Computed values

Formula & Space group & Method & Spin polarisation of current [%] \\
\hline
Sr$_{6}$NiZn & No. 38 & r²SCAN & 3 \\